crystal & symmetry & method & calculated direct gap Eg^dir [eV] & calculated Eg (with SOC) [eV] & calculated minimum direct band gap with spin-orbit coupling [eV] \\
\hline
Mo3Te2Se4 & P-6m2, No. 187 & hybrid DFT (HSE06) & 0.97 & 0.78 & 0.78 \\